First-principles data

crystal & symmetry & case & functional & remark & volume [Å³/atom] \\
\hline
B2 ScCd & Pm$\bar{3}$m, no. 221 & at 1 GPa & DFT (r2SCAN) & - & 22 \\
ordered In$_{0.6}$Al$_{0.4}$P & I$\bar{4}$m2, no. 119 & +1% biaxial strain in the (001) plane & DFT-PBEsol & - & 23 \\
ordered AlAs$_{0.5}$Sb$_{0.5}$ & F$\bar{4}$3m, no. 216 & - & DFT-PBEsol & - & 26 \\
Ti$_{3}$Mn$_{3}$Sn$_{2}$ & P$\bar{6}$m2, no. 187 & - & DFT-PBE & doubtful & 16 \\